1. Ag3Ga5 (Amm2, no. 38): DFT-PBEsol formation enthalpy 0.0 eV/atom
2. NaScZn4As4 (P2/m, no. 10): PW91 (remark: doubtful: it includes the strain energy of another functional's geometry) formation enthalpy -0.5 eV/atom
3. BiSbS3 (C2/m): DFT-PBE (remark: doubtful: it includes the strain energy of another functional's geometry) formation enthalpy -0.3 eV/atom
4. TaSi3C2Ge2 (P3m1): DFT (LDA) (remark: doubtful: it includes the strain energy of another functional's geometry) formation enthalpy 0.2 eV/atom
5. In3AlGaN2P3 (Cm, no. 8): DFT-PBE formation enthalpy -0.2 eV/atom
6. BaSrMn3F10 (C2/m, no. 12): PBE+U formation enthalpy -3.4 eV/atom
7. Cd2SSe (Amm2): DFT (r2SCAN) (remark: doubtful: it includes the strain energy of another functional's geometry) formation enthalpy -0.6 eV/atom
8. Ni4Zn3Si3 (Pm): DFT-PBEsol formation enthalpy -0.4 eV/atom
9. HfWTe8 (P422, no. 89): DFT-PBE formation enthalpy -0.2 eV/atom
10. EuZrO2Cl2 (P4mm, no. 99): DFT (r2SCAN) (remark: doubtful: it includes the strain energy of another functional's geometry) formation enthalpy -3.0 eV/atom
11. VTiSi2 (Pmmm, no. 47): PET-OMat-S (machine-learned potential) formation enthalpy -0.4 eV/atom
12. TaVSe5 (Pmma, no. 51): DFT (LDA) formation enthalpy -0.3 eV/atom